Simulation summary

Hg3S2Se (space group P63mc, No. 186) (+1% biaxial strain in the (0001) plane) was studied in DFT-LDA, where its energy difference ΔE with respect to the unstrained lattice equals 1.296 meV/atom and its direction-averaged in-plane stress σ_ip (positive for tension) equals 0.816 GPa.
Within MACE-MPA-0 (machine-learned potential), HgCu2SiO4 (space group Pmn21, No. 31) (-0.75% uniaxial strain along [010]) is found to have an energy difference ΔE with respect to the unstrained lattice of 0.108 meV/atom and an applied uniaxial stress (σ > 0 for tension) of -0.382 GPa.
AlIn4N4As (space group R3m, No. 160) (+2.4% uniaxial strain along [0001]) was studied in DFT (PBEsol) (remark: doubtful), where its energy difference ΔE with respect to the unstrained lattice equals 2.513 meV/atom.
Ni4PtCo4 (space group I4/mmm, No. 139) (-2.4% uniaxial strain along [100]) was studied in EAM (force field), where its energy difference ΔE with respect to the unstrained lattice equals 4.285 meV/atom and its applied uniaxial stress (σ > 0 for tension) equals -5.344 GPa.
In4P2BiSb (space group Pmm2) (-1.5% uniaxial strain along [100], other dimensions held) was studied in AM05 (remark: doubtful: the k-mesh, or the interpolation on it, may be too coarse), where its energy difference ΔE with respect to the unstrained lattice equals 1.892 meV/atom and its applied uniaxial stress (σ > 0 for tension) equals -1.272 GPa.
Within SevenNet-l3i5 (machine-learned potential), Co8Fe (space group I4/mmm, No. 139) (+2% uniaxial strain along [110], other dimensions held) is found to have an energy difference ΔE with respect to the unstrained lattice of 2.497 meV/atom and an applied uniaxial stress (σ > 0 for tension) of 3.766 GPa.
Within PET-OMat-S (machine-learned potential), SrBaCl4 (space group P4/mmm, No. 123) (+1.6% biaxial strain in the (110) plane) is found to have an energy difference ΔE with respect to the unstrained lattice of 3.174 meV/atom and a direction-averaged in-plane stress σ_ip (positive for tension) of 0.987 GPa.
Ni3Mo (space group Pmmn, No. 59) (+1.2% biaxial strain in the (010) plane) was studied in EAM (force field) (remark: doubtful: it relaxed to a cell whose proportions differ from the given one's by over 8%), where its energy difference ΔE with respect to the unstrained lattice equals 2.898 meV/atom and its direction-averaged in-plane stress σ_ip (positive for tension) equals 3.204 GPa.
ScLu3Sb4 (space group Pm-3m, No. 221) (-3% uniaxial strain along [111]) was studied in DFT (PBEsol) (remark: doubtful), where its energy difference ΔE with respect to the unstrained lattice equals 2.723 meV/atom.
Al5Sb3Te3 (space group Pmm2, No. 25) (+1.5% biaxial strain in the (001) plane, other dimensions held) was studied in DFT (PBEsol), where its energy difference ΔE with respect to the unstrained lattice equals 3.722 meV/atom and its direction-averaged in-plane stress σ_ip (positive for tension) equals 1.269 GPa.
CdPb6S7 (space group I4/mmm, No. 139) (+0.5% biaxial strain in the (001) plane) was studied in r2SCAN meta-GGA, where its energy difference ΔE with respect to the unstrained lattice equals 0.469 meV/atom and its direction-averaged in-plane stress σ_ip (positive for tension) equals 0.661 GPa.
CoPd3 (space group P63/mmc, No. 194) (+1.5% biaxial strain in the (0001) plane, other dimensions held) was studied in MEAM (force field), where its energy difference ΔE with respect to the unstrained lattice equals 10.65 meV/atom and its direction-averaged in-plane stress σ_ip (positive for tension) equals 7.917 GPa.
CSi7 (space group P-4m2) (-3% uniaxial strain along [110]) was studied in MEAM (force field), where its energy difference ΔE with respect to the unstrained lattice equals 6.486 meV/atom and its applied uniaxial stress (σ > 0 for tension) equals -3.895 GPa.
Ba4PbSeI2 (space group P2/m) (-4.5% biaxial strain in the (001) plane) was studied in DFT (PBEsol), where its energy difference ΔE with respect to the unstrained lattice equals 18.73 meV/atom and its direction-averaged in-plane stress σ_ip (positive for tension) equals -1.654 GPa.
γ-MgH2 (-1.6% uniaxial strain along [010]) was studied in MACE-MPA-0 (machine-learned potential), where its energy difference ΔE with respect to the unstrained lattice equals 0.588 meV/atom and its applied uniaxial stress (σ > 0 for tension) equals -1.186 GPa.
Within MACE-MPA-0 (machine-learned potential), Ga4InAlCu2La2 (space group Pmm2, No. 25) (+1.5% biaxial strain in the (100) plane, other dimensions held) is found to have an energy difference ΔE with respect to the unstrained lattice of 4.561 meV/atom and a direction-averaged in-plane stress σ_ip (positive for tension) of 2.305 GPa.
CuAgS (space group Cmcm, No. 63) (-3% biaxial strain in the (001) plane, other dimensions held) was studied in PBEsol+D3 (remark: doubtful: it relaxed to a cell whose proportions differ from the given one's by over 8%), where its energy difference ΔE with respect to the unstrained lattice equals 24.75 meV/atom and its direction-averaged in-plane stress σ_ip (positive for tension) equals -8.727 GPa.
Within MACE-MPA-0 (machine-learned potential), Mn3B4 (space group Immm) (-0.8% biaxial strain in the (100) plane) is found to have an energy difference ΔE with respect to the unstrained lattice of 1.865 meV/atom and a direction-averaged in-plane stress σ_ip (positive for tension) of -4.989 GPa.
Within DFT (PBEsol), GaAlPAs (space group Pmm2) (+2.25% biaxial strain in the (100) plane) is found to have an energy difference ΔE with respect to the unstrained lattice of 10.51 meV/atom and a direction-averaged in-plane stress σ_ip (positive for tension) of 3.568 GPa.
scheelite-type TcKO4 (space group I41/a, No. 88) (+0.8% biaxial strain in the (001) plane) was studied in PET-OMat-S (machine-learned potential), where its energy difference ΔE with respect to the unstrained lattice equals 0.214 meV/atom and its direction-averaged in-plane stress σ_ip (positive for tension) equals 0.235 GPa.
Within PET-MAD-S 1.6 (machine-learned potential), TiTaNbHfC4 (space group P-1, No. 2) (-2.4% biaxial strain in the (100) plane, other dimensions held) is found to have an energy difference ΔE with respect to the unstrained lattice of 25.17 meV/atom and a direction-averaged in-plane stress σ_ip (positive for tension) of -16.00 GPa.
Cs2KRbMg2Cd2Sb4 (space group Fmm2) (+1.2% uniaxial strain along [100]) was studied in PET-OMAD-S (machine-learned potential), where its energy difference ΔE with respect to the unstrained lattice equals 0.559 meV/atom and its applied uniaxial stress (σ > 0 for tension) equals 0.439 GPa.
Sn2Ir (space group Fm-3m, No. 225) (+0.8% biaxial strain in the (001) plane) was studied in PET-MAD-S 1.6 (machine-learned potential), where its energy difference ΔE with respect to the unstrained lattice equals 1.256 meV/atom and its direction-averaged in-plane stress σ_ip (positive for tension) equals 1.163 GPa.
MoSiGe (space group P3212, No. 153) (+1.5% biaxial strain in the (11-20) plane, other dimensions held) was studied in PET-MAD-S 1.6 (machine-learned potential), where its energy difference ΔE with respect to the unstrained lattice equals 8.369 meV/atom and its direction-averaged in-plane stress σ_ip (positive for tension) equals 6.180 GPa.